First-principles data

| Formula | Symmetry | Method | Result |
|---|---|---|---|
| NiAs-type BaO | P63/mmc | r²SCAN | atomic volume 21 Å^3/atom |
| In2S2Te | I41md | optPBE-vdW | calculated E_gap 1.4 eV |